First-principles data

ferroelectric orthorhombic hafnium oxide, Mg–H defect pair (Mg_Hf–Hᵢ), charge 0, spin 1/2, about C1 symmetry, nucleus: Hf with 7 O at 2.02 to 2.27 Å, 2.27 Å from the atom with the most spin | HSE06 hybrid DFT (remark: this charge is never the stable one; the electron may be partly the host's own; the isotropic part lacks core polarization) | isotropic ¹⁷⁷Hf hyperfine coupling a -14.7 MHz | axial ¹⁷⁷Hf hyperfine coupling b (A∥ = a + 2b) -0.60 MHz